{"compound": "[In(C2F3O2)(H2O)5]²⁺ in aqueous solution", "system": "octahedral, singlet, ligand bound by 1 carboxyl O; ligand, in any protonation state: trifluoroacetate", "method": "ωB97M-V/SMD//B3LYP-D4 with no outer waters", "intrinsic atomic orbital partial charge on indium [e]": 1.73, "intrinsic atomic orbital charge on the trifluoroacetate ligand [e]": -0.65, "average IAO charge per water ligand [e]": 0.18, "highest IAO charge on any H atom [e]": 0.450}
{"compound": "Si0.5Ge0.5(100)-(2×1), with one H on each dimer atom", "system": "band of the bend of GeH bonded to two Ge and Si (2 modes per cell) at the reacting site after the step Si-H* + Hf(NMe2)4 → Si-Hf(NMe2)3* + HNMe2, 1.2 nm² cell", "method": "DFT-PBEsol", "remark": "not checked against measurements; one random arrangement of the alloy; the product may have lower forms; rough, from few k-points", "infrared intensity per cell, sum of the two in-plane polarizations [km/mol]": 850}
{"compound": "clean tungsten (110) surface", "system": "tetrakis(dimethylamido)hafnium adsorbed on a full inhibitor layer of p-toluidine (bound by toluidine → C7H8N* + ½ H2; 2.0 per nm²), less one molecule per cell,, 1.48 nm² supercell, gas pressure 10 Pa", "method": "transition-state theory on optB88-vdW//r2SCAN+rVV10", "remark": "not checked against measurements; with estimated vibrations", "log10 of the equilibrium fractional coverage by the intact molecule at 250 °C, ignoring reactions": -10.5}
{"compound": "(0001) surface of β-Si3N4 covered with 6.0 F/nm² and 6.0 NH/nm²", "system": "ligand transfer F* + SiCl4 → Cl* + SiFCl3, which hands Cl to a top Si atom (originally bonded to 3 N and 1 F), A = 1.50 nm² per surface cell", "method": "RPBE//r2SCAN+rVV10", "remark": "r2SCAN+rVV10 missed its lab check on barriers", "activation energy Ea, referenced to the adsorbed state [eV]": 2.94, "TS energy relative to separated reactants [eV]": 3.18, "energy barrier of the back reaction from the adsorbed products [eV]": 2.59, "maximum energy climb along the path through desorption, from any state to a later one [eV]": 3.18}
{"compound": "aqueous [Pd(C2H7NO)(H2O)2]²⁺", "system": "square planar, singlet, ligand bound by 1 alcohol OH and 1 amine N, protonated at coordinated alcohol O; ligand, in any protonation state: ethanolamine", "method": "ωB97M-V/SMD//B3LYP-D4 with no outer waters", "intrinsic atomic orbital partial charge on palladium [e]": 1.00, "intrinsic atomic orbital charge on the ethanolamine ligand [e]": 0.61, "average IAO charge per water ligand [e]": 0.19, "highest IAO charge on any H atom [e]": 0.453}
{"compound": "niobium trialuminide (213)", "space_group": "I4/mmm", "system": "outer planes as cut: Al/Al/Al/Nb at depths of 0.0/0.4/0.7/1.1 Å, axes: 3.8 × 3.8 × 8.6 Å", "method": "r2SCAN+rVV10//rev-vdW-DF2", "remark": "not checked against measurements", "surface energy per unit area (at mid-range chemical potentials) [J/m2]": 2.22}
{"compound": "Li2CuAs", "space_group": "P63/mmc", "system": "cell and coordinates from the r²SCAN meta-GGA", "method": "r2SCAN+SOC + Boltzmann transport with a constant mean free path", "remark": "not checked against measurements", "orbital contribution to the transverse MR ratio (3-axis avg., B·λ = 100 T·nm) [%]": 3.1, "orbital contribution to the transverse MR ratio (3-axis avg., B·λ = 1000 T·nm) [%]": 74, "orbital Δρ∥/ρ0 averaged over three axes at Bℓ = 100 T·nm [%]": 0.14, "orbital Δρ∥/ρ0 averaged over three axes at Bℓ = 1000 T·nm [%]": 1.8}
{"compound": "SrNi5P3", "space_group": "Cmcm", "system": "DFT-r2SCAN optimised structure, a0 < c0 < b0", "method": "HSE06 + Boltzmann transport with a constant mean free path", "remark": "the same calculation in r2SCAN missed its lab check", "Hall carrier density at 295 K from the absolute value of the average Hall coefficient [×10²² cm⁻³]": 4.29, "μH/λ at 295 K (mean free path λ in nm) [cm²/(V s)]": 0.645}
{"compound": "Zn at the Mo(001)/TiN(001) coincidence interface", "system": "1 solute per 0.79 nm², 8:9 surface unit cell match, twist angle 45°, TiN strain -0.7% and -0.7%", "method": "DFT-PBEsol", "remark": "the same calculation in r2SCAN missed its lab check; an idealized interface, with no sites tried inside the TiN", "Rice-Wang change in work of separation per solute atom, solute on the Mo fracture surface (negative if embrittling) [eV]": 0.04}
{"compound": "methyl-terminated amorphous SiO2 with residual OH (2.8 Si-CH3 and 1.4 OH per nm²), a model of SiOCH", "system": "reaction [C8H17O3P]H* + Ru(EtCp)2 → [C8H17O3P]Ru(EtCp)* + EtCpH (Ru(EtCp)2 = bis(ethylcyclopentadienyl)ruthenium) at a full inhibitor layer of octylphosphonic acid (bound by OctPO3H2 + OH* → PC8H18O3* + H2O; 0.7 per nm²), slab cell with a surface area of 1.45 nm²", "method": "optB88-vdW//r2SCAN+rVV10", "remark": "not checked against measurements; one patch of a glass that a learned potential made; the separated products may be too high; the slab may have a lower form", "overall reaction energy, separated reactants to separated products [eV]": 1.70}
{"compound": "gas-phase dissociative ionization e⁻ + La(OMe)2 → La(OMe)⁺ + OCH3 + 2 e⁻", "method": "B2GP-PLYP-D3(BJ)//ωB97X-D3(BJ)", "remark": "not checked against measurements", "0 K thermochemical threshold energy [eV]": 10.03}
{"compound": "polar dissociation of an isolated FeH(CO)2 molecule to FeH(CO)⁻ and CO⁺ by electron impact", "method": "PBE0-D3(BJ)//ωB97X-D3(BJ)", "remark": "not checked against measurements; a ground state's spin is unsure", "0 K thermochemical threshold energy [eV]": 13.95}
{"compound": "gas-phase dissociative ionization e⁻ + IrCp(CO)(SMe2) → Ir(CO)(SMe2) + Cp⁺ + 2 e⁻", "method": "ωB97M-V//ωB97X-D3(BJ)", "remark": "not checked against measurements", "0 K thermochemical threshold energy [eV]": 11.83}
{"compound": "amorphous InGaZnO4 (cooled at 270 K/ps)", "system": "O atom (bonded to 1 Ga and 2 Zn; 3.12 Å from the defect) at interstitial H (charge -1; as H on metal; nearest metals Ga at 1.8 Å, Zn at 1.8 Å, Zn at 2.0 Å, Ga at 2.7 Å and In at 3.5 Å)", "method": "DFT-r2SCAN", "remark": "not checked against measurements; a learned potential made the glass; usually not the lowest form at this charge; without the cell's charged background, about 0.2 eV higher per unit of positive charge; with the core hole its sign may differ", "O 1s XPS binding energy shift (initial-state approximation) referenced to the mean of all O sites in the defect-free film [eV]": -0.53, "initial-state O 1s core-level shift (CLS) from the same atom's binding energy in the pristine structure [eV]": -0.04}
{"compound": "Ru(0001), with a quarter layer of O in hcp hollows (2×2)", "system": "surface Ru atom (bonded to O and 9 Ru, and to C of the adsorbate; 1.1 Å below the adsorbate-free surface's top heavy atom) beside intact adsorbed butanal, coverage 0.99 per nm²", "method": "RPBE ΔSCF on r2SCAN+rVV10 geometries", "remark": "its lab check passed, but had no case like this", "ruthenium 3d5/2 electron binding energy below the Fermi level after calibration against a single experimental peak [eV]": 279.99, "Ru 3d5/2 relative binding energy (substrate line set to zero) [eV]": 0.00}
{"compound": "gas-phase dissociative electron attachment e⁻ + GeMe(CF3) → GeMe⁻ + CF3", "method": "B2GP-PLYP-D3(BJ)//ωB97X-D3(BJ)", "remark": "not checked against measurements", "0 K thermochemical threshold energy [eV]": 2.01}